Simulation summary

* H2S adsorbed on OH-terminated amorphous SiO2 (4.1 OH nm⁻²), coverage 0.69 × 10¹⁴ cm⁻², molecular state: CCSD(T)-corrected RPA+rSE//r2SCAN+rVV10 (remark: this method missed its lab check; one small patch, and a learned potential made the glass; the surface is metastable, as it has a lower form) energy of adsorption, negative when adsorption is favorable -0.45 eV
* non-crystalline InGaZnO4, Zn atom (bonded to 4 O; 3.97 Å from the defect) at an O vacancy (charge 0; the missing O was bonded to 1 In, 1 Ga and 1 Zn; nearest metals In at 1.4 Å, Ga at 1.6 Å, Zn at 2.3 Å, Zn at 2.8 Å and Zn at 3.0 Å): LAK on r2SCAN geometries (remark: such values missed their lab check; a learned potential made the glass) ⁶⁷Zn quadrupolar coupling constant C_Q -26.8 MHz